PdAl2, (111) film, about 14 Å thick, with Cd for the outermost Al; PBE; average nearest-neighbor distance ⟨dNN⟩: 2.579 Å; distance between the outermost atomic planes: 12.77 Å; substituent–host NN distance in the slab: 2.752 Å
CuZnSTe [R3m], (11-20) surface, 7.6 Å film; r2SCAN; average nearest-neighbor distance ⟨dNN⟩: 2.306 Å; slab thickness between the outermost nuclei: 6.056 Å; shortest nearest-neighbor distance: 2.170 Å
hexagonal YLuO3 [P6_3/mmc, no. 194], (11-20) surface plane, 5.5 Å film; PBEsol; average nearest-neighbor distance ⟨dNN⟩: 2.122 Å; slab thickness between the outermost nuclei: 3.644 Å; shortest nearest-neighbor distance: 2.028 Å
MgLiBi [F-43m], (110) surface, 9.2 Å film; PBEsol (remark: doubtful: the cells may differ in a second way, such as a distortion that only some of them made, so their differences needn't come from the stated change); average nearest-neighbor distance ⟨dNN⟩: 2.820 Å; slab thickness between the outermost nuclei: 7.937 Å; shortest nearest-neighbor distance: 2.785 Å